First-principles data

Crystal	Space group	Method	Rms displacement at 298 K (O, c) [Å]	Rms displacement at 298 K (O, perpendicular to c) [Å]
NaBe4SbO7	P63mc	r2SCAN meta-GGA	0.070	0.070